- MgSiCSe (R3m): GGA-PBEsol average volume per atom 18.4 Å³ per atom
- VCo4Si10 (I4/mmm): MACE-MPA-0 (machine-learned potential) (remark: without LO-TO splitting) highest phonon wavenumber at q = 0 (without LO–TO splitting) 377 cm⁻¹
- BaIn4Si3 (P4/mmm): GGA-PBEsol electronic density of states near the Fermi level (within about 0.2 eV) 0.475 states/eV per atom
- Mg3ZnS4 (Pm-3m): PET-OMat-S (machine-learned potential) minimum optical phonon frequency ω_min at the Γ point (imaginary modes negative) 22.34 cm⁻¹
- SnNF (F-43m): GGA-PBE (remark: doubtful: it includes the strain energy of another functional's geometry) enthalpy of formation -0.66 eV/atom
- HfTa3Si4 (Pmm2): LAK electronic density of states near the Fermi level (within about 0.2 eV) 0.373 states/eV per atom
- PbSi2Ge3 (I-4m2): MACE-MPA-0 (machine-learned potential) average volume per atom 24.6 Å³ per atom
- RuSi2 (Fm-3m): rSCAN electronic density of states near the Fermi level (within about 0.2 eV) 0.698 states/eV per atom, average vF 5.978 10⁵ m/s
- θ-TaN (P-6m2), (0001)-plane biaxial strain: +0.5%: CHGNet 0.3.0 (machine-learned potential) minimum optical phonon frequency ω_min at the Γ point (imaginary modes negative) 370.3 cm⁻¹
- V2GeSn (P3m1): r²SCAN average vF 3.671 10⁵ m/s
- Zr5HfCN5 (P3m1): DFT-LDA electronic density of states near the Fermi level (within about 0.4 eV) 0.298 states/eV per atom
- brookite TiO2 (Pbca), +1.8% shear, axes [010] and [001]: HSE theoretical band-gap energy 3.80 eV; vs measured: unstrained TiO2 (brookite, Pbca): band gap 3.0 eV